| compound | space group | system | functional | remark | net spin moment [μB/atom] | observed |
|---|---|---|---|---|---|---|
| Sr$_{2}$RuBiO$_{6}$ | P4/mmm, #123 | - | r²SCAN | - | 0.20 | - |
| FeNiO$_{2}$ | R$\bar{3}$m, #166 | - | GGA-PBE | doubtful | 1.05 | - |
| B2 NiAl | Pm$\bar{3}$m, #221 | keeping the NiMn lattice | GGA-PBE | - | 0.00 | - |
| Cs$_{2}$CoSe$_{2}$ | Ibam, #72 | biaxial ε$_{∥}$ = -1.6%, (100) plane | GGA-PBEsol | not the ground state | 0.60 | - |
| Li3CaMnAs3 | R-3 | - | GGA-PBEsol | - | 0.00 | - |
| FeNbAs2Cl2 | P-6m2 | +1% biaxial strain in the (0001) plane | r2SCAN+rVV10 | - | 0.35 | - |
| Ni$_{2}$SiAl | P4/mmm, #123 | keeping the Ni$_{2}$GaAl lattice | LDA (VWN) | - | 0.00 | - |
| L10 NiFe | - | -4.5% equibiaxial strain in (001), other strain components zero | GGA-PBEsol | - | 1.45 | unstrained Fe0.5Ni0.5 (alloy, Fm-3m): saturation moment per atom 1.56 μB (single crystal, 300 K, disordered, volume magnetization) |
| Co$_{3}$Ni$_{3}$Cu$_{2}$ | Pmm2, #25 | - | WC | - | 0.82 | - |
| GeFe$_{2}$O$_{4}$ | Fd$\bar{3}$m, #227 | biaxial ε$_{∥}$ = -1.2%, (110) plane | GGA-PBEsol | - | 1.14 | - |
| V$_{2}$TaCrC$_{4}$ | C2/m, #12 | - | r²SCAN | - | 0.16 | - |
| FeNiB | Fmmm, #69 | +1.5% [001] uniaxial strain | GGA-PBE | - | 0.62 | - |